Compound; Space group; Functional; Reflectivity (450 nm) [%]; Reflectivity (550 nm) [%]; Reflectivity (633 nm) [%]; Reflectivity (650 nm) [%]
monoclinic Au6Ge2Sb; C2/m, monoclinic; DFT (r2SCAN); 78; 80; 80; 80
tetragonal palladium zinc silicide (Pd4Zn3Si); I4/mmm, tetragonal; DFT (r2SCAN); 34; 52; 70; 73